compound  symmetry  method  shear modulus [GPa]  Young's modulus [GPa]  Poisson ratio  density [g/cm³]  hydrostatic bulk modulus [GPa]  universal anisotropy index  expt.
CaAgAlF6  P-31c  r²SCAN  28.8  76.3  0.33  4.00  65.6  1.0  -
Cu5Si  P-62m  r²SCAN  47.5  130  0.37  8.31  167  0.89  Cu5Si (cubic, P4332): density 7.9 g/cm³
Rh9Ir2Pt  P4/mmm  r²SCAN  166  419  0.27  15  297  0.23  -
Cs2Ag2TiS4  P42/mcm  r²SCAN+rVV10  16.1  41.0  0.27  4.46  30.0  0.22  -